Computed values

PBEsol on HSE06 geometries gives substitutional tin on the hafnium site paired with substitutional indium on the hafnium site in monoclinic HfO2 (space group P21/c) (charge 0, spin 1/2, about C1 symmetry, nucleus: O with 3 Hf at 2.04 to 2.19 Å, 2.68 Å from the atom with the most spin) (remark: a lower, rearranged state exists; the sign means little, as η is near 1) an eQV_zz/h at the ¹⁷O nucleus of -1.48 MHz.